First-principles data

With HISS, we obtain for the vacancy–vacancy complex (V_Hf–V_O) in monoclinic hafnium oxide (O site surrounded by 3 Hf atoms averaging 2.08 Å away, m_tot(q = +1) = 1 μB, m_tot(q = 0) = 0 μB) (remark: such values missed their lab check) an energy released on relaxing charge state +1 from the equilibrium geometry of charge state 0 to its own of 1.75 eV, a dimensionless Huang–Rhys coupling constant S for the defect relaxing in charge state +1 from its charge 0 geometry of 70, a 1D effective phonon energy ħΩ, charge +1, +1/0 CCD of 22 meV, an energy released on relaxing charge state 0 from the equilibrium geometry of charge state +1 to its own of 1.74 eV, a dimensionless Huang–Rhys coupling constant S for the defect relaxing in charge state 0 from its charge +1 geometry of 55 and a 1D effective phonon energy ħΩ, charge 0, +1/0 CCD of 28 meV. With HSE06-D3(BJ)//r2SCAN+rVV10 with a CCSD(T) cluster correction, we obtain for the reaction BCl3 → BCl2* + Cl* (dissociative adsorption) on SiO₂(0001) (α-quartz, bare, siloxane termination) (simulation cell of area 1.44 nm²) (remark: r2SCAN+rVV10 missed its lab check on barriers; another bond may react more easily; may be largely strain) a reverse barrier of 0.44 eV. Calculations on a polar o-phase (Pca21) HfO₂ (100) film with 6 layers of metal ions and vacuum on both sides (c-polar, 1×2 surface cell (51 Å²), clean faces, 1 Nb_Hf + 1 N_O, both at the outermost cation layer) with LDA on r2SCAN+rVV10 geometries (remark: not checked against measurements; the doped film is only metastable) yield a Nb incorporation energy from monoclinic NbON with monoclinic HfO₂ formed of -0.191 eV per Nb and a change in vacuum-level discontinuity on dopant incorporation (surface near the dopants minus remote surface) of -0.26 eV. With r2SCAN+rVV10, we obtain for wurtzite GaN with Nd on 25% of the cation sites (stress-free, one quasi-random Ga36Nd12N48 cell, uniform polarization reversal through the layered hexagonal structure) (remark: this method missed its lab check; real films switch at far lower fields) an Ec (intrinsic, max. path slope, forward) of 30.7 MV/cm and an ideal coercive field from the steepest point of the switching energy profile, backward of 29.1 MV/cm. With ωB97M-V/SMD//B3LYP-D4, we obtain for OH⁻ attack in aqueous solution that breaks the Si–Si bond of SiH-Si at a (111)-type corner of a ten-atom silicon cage passivated with hydrogen (associative pathway, 3 additional explicit waters, etchant concentration 1 mol/L) (remark: this method missed its lab check) an electronic energy of the reactant complex relative to the isolated reactants of -24.0 kJ mol⁻¹, a ΔE_elec of TS1 (Si-O formation) vs. separated reactants of -10.1 kJ mol⁻¹, an electronic energy of formation of the first intermediate (adduct) from the isolated reactants of -44.3 kJ mol⁻¹, an electronic energy of the second intermediate (bond cleaved, new group on the central atom) relative to the separated reactants of -45.8 kJ mol⁻¹, an electronic energy of the third saddle point (H transfer) relative to the separated-reactant limit of -1.1 kJ mol⁻¹ and a product complex (PC) electronic energy relative to infinitely separated reactants of -102.4 kJ mol⁻¹. Calculations on the reaction Zn-O + H2O → Zn-OH + H-O of one molecule with one Zn-O bond in a-ZnSnO₃ (minimum encountered when sampling such bonds) with r2SCAN+rVV10 (remark: this method missed its lab check on reaction energies; a learned potential made the glass; the search is unsure in glasses with a metal; the attacked bond doesn't fully break) yield an E(product) − E(empty glass) − E(free molecule) of -0.42 eV. With HISS, we obtain for the Ga–vacancy complex (Ga_Al–V_O) in α-alumina in R3̄c (overall spin moment 0 μB when the defect charge is +2, 1 μB when it is +1, metastable arrangement when it is +1) (remark: one charge is never the lowest (negative U); from an extrapolated curve; such barriers missed their lab check, and real ones can be far lower) a classical electron trapping barrier from configuration-coordinate potential energy curves, defect charge +2 before capture of 2.39 eV. Calculations on an ordered monolayer of the phosphonic acid C6H6F9O3P (R-PO(OH)2 → RPO3H* + ½ H2, R = 1H,1H,2H,2H-perfluorohexyl) on pristine (0001) facet of Co (2.72 × 10¹⁴ molecules/cm², 1 per cell) with optB88-vdW on rev-vdW-DF2 geometries (remark: not checked against measurements) yield a SAM formation energy per molecule vs the unfunctionalized surface and gas-phase precursor (negative if exothermic) of -2.16 eV. Calculations on the band of the wag of SiH2 bonded to two Ge (one mode per cell) at the reacting site before the step SiH2* → SiH* + H* (bridging neighbouring atoms of two dimers in one row (Ge and Ge)) on otherwise clean Si(001)-2×1 with a top layer of Ge (simulation cell of 2.4 nm²) with PBEsol (remark: not checked against measurements) yield an integrated IR absorption intensity per cell, polarised along the surface normal of 0.2 km/mol. With LDA, we obtain for InS/SnSe₂ bilayer with InS in the GaSe structure on top, parallel, AbC BccB stacking (stacking sequence read from the bottom up, capital letters denote anions, lattice-matched by strain) (remark: not checked against measurements) an energy relative to AbC AbbA stacking of 5.78 meV per unit cell, a distance from the top atomic plane of the lower layer to the bottom atomic plane of the upper layer of 2.863 Å, a change in electrostatic potential from the bottom vacuum to the top vacuum of 13.6 mV, an ω_shear (rigid layers) of 15.9 cm-1 and an ω_LBM (rigid layers) of 29.2 cm-1. With HSE06, we obtain for the N–Si complex (N_O–Si_Zr) in monoclinic zirconia in P2₁/c (charge +2, spin 1/2, on the O site with 3 Zr at a mean 2.09 Å, about C1 symmetry, nucleus: Zr with 7 O at 2.04 to 2.33 Å, 4.4 Å from the atom with the most spin) a ⁹¹Zr quadrupole coupling constant CQ of -34.1 MHz, an asymmetry of the EFG tensor of 0.43, a net unpaired spin inside the atomic Voronoi polyhedron of 0.003 electrons, an integrated s spin density inside the atomic PAW sphere of 0.001 electrons and a d-projected spin magnetization within the atom's PAW sphere of 0.002 electrons. With r2SCAN+rVV10, we obtain for In on the Ge site (In_Ge) in ordered GeSe₀.₇₅S₀.₂₅ in P1̄ (ordered alloy, host site 2i (neighbors: 1 × S, 2 × Se, ⟨d⟩ = 2.53 Å)) a N_unpaired (q = 0) of 1, a N_unpaired (q = -1) of 0.0 and an In site-projected magnetic moment inside the PAW augmentation sphere, defect charge 0 of 0.20 Bohr magnetons. Calculations on the gas-phase dissociative ionization e⁻ + NbCl4(OSiMe3) → NbCl4⁺ + OSiMe3 + 2 e⁻ with PBE0-D3(BJ)//ωB97X-D3(BJ) (remark: not checked against measurements) yield a thermochemical threshold Eth(0 K) of 11.74 eV. Calculations on the band of the antisymmetric N-C stretch of CH3 bonded to N (the highest in wavenumber of 3 such; one mode per cell) at the reacting site after the step Hf(NMe2)4 → Hf(NMe2)3* + NMe2* on clean AlN(101̄0) (simulation cell of 0.9 nm²) with r2SCAN+rVV10 (remark: not checked against measurements; the product may have lower forms) yield an integrated IR absorption intensity per cell, polarised along the surface normal of 14 km/mol. Calculations on a surface Ga atom (bonded to 3 As, and to Cl of the adsorbate; 0.4 Å below the adsorbate-free surface's top heavy atom) beside reacted SiCl4 (split into Cl3Si (on As) and Cl (on Ga)) on bare In0.5Ga0.5As(110) (coverage 0.69 per nm²) with r2SCAN on r2SCAN+rVV10 geometries (remark: the alloy is an ordered stand-in; other products may be lower) yield a ground-state Bader charge of Ga of 0.94 e and a Bader atomic charge q(Ga) in the core-hole final state, hole charge counted of 0.92 e. With G0W0@ωB97X-D3(BJ)//ωB97X-D3(BJ), we obtain for gaseous Ga(NEt2)3 (name: tris(diethylamido)gallium) (remark: not checked against measurements) a binding energy of occupied level 20, counted from the highest, with levels of like energy grouped of 20.3 eV, a binding energy of occupied level 21, counted from the highest, with levels of like energy grouped of 22.5 eV, a binding energy of occupied level 22, counted from the highest, with levels of like energy grouped of 24.1 eV, a binding energy of occupied level 23, counted from the highest, with levels of like energy grouped of 25.1 eV, a binding energy of occupied level 24, counted from the highest, with levels of like energy grouped of 25.2 eV and a binding energy of occupied level 25, counted from the highest, with levels of like energy grouped of 27.2 eV.